DFT results

## Fe$_5$TiO$_9$ (Cc)
Meep, on r2SCAN with the gap of HSE06 results
extinction ratio of the wire-grid polariser at a wavelength of 193 nm: 31.7 dB
optical transmission through the wire-grid polarizer (WGP) at 193 nm: 28 %

## Ba$_4$CaTiNb$_2$O$_{12}$ (Fd$\bar{3}$m)
Meep, on r2SCAN with the gap of HSE06 results
extinction ratio of the wire-grid polariser at a wavelength of 193 nm: 46.8 dB
optical transmission through the wire-grid polarizer (WGP) at 193 nm: 28 %

## Al$_2$WO$_6$ (P4$_2$/mnm)
Meep, on r2SCAN+U with the gap of HSE06 results
extinction ratio of the wire-grid polariser at a wavelength of 193 nm: 12.3 dB
optical transmission through the wire-grid polarizer (WGP) at 193 nm: 27 %

## Nd$_2$Cd$_6$O$_9$ (P$\bar{3}$1m)
Meep, on r2SCAN with the gap of HSE06 results
extinction ratio of the wire-grid polariser at a wavelength of 193 nm: 14.6 dB
optical transmission through the wire-grid polarizer (WGP) at 193 nm: 45 %